DFT-PBEsol gives Al$_{2}$Pt$_{5}$Mg [I4/mmm] an enthalpy of formation of -0.86 eV per atom.